Formula, Symmetry, System, Theory, "Calculated direct gap Eg,dir [eV]"
Al₅InWO₁₂, "P1, triclinic", -, r²SCAN, 3.387
Ga₃AlSb₄, "Cm, monoclinic", +1.2% equibiaxial strain in (001), HSE06@PBE, 0.690
SnSSe, "C2/m, monoclinic", under uniaxial strain of +1% in the [010] direction, DFT-LDA, 0.837
LiBS₂, "R3m, rhombohedral", -, GGA-PBE, 1.091